Calculated properties

PBEsol+D3(BJ) predicts that CuInCl4 (space group C2/m) has a formation energy per atom of -0.93 eV atom⁻¹. MS-PBEl predicts that Pb3Ge2O7 (space group R-3c) has a calculated direct band gap of 2.570 eV.